Computed values

TASK run on ordered Mg₀.₅Hg₀.₅Te (Aem2) finished: conduction-band effective mass = 0.19 m_0
MACE-MPA-0 (machine-learned potential) run on NaICl₂ (P6₃/mmc) finished: bulk modulus = 12 GPa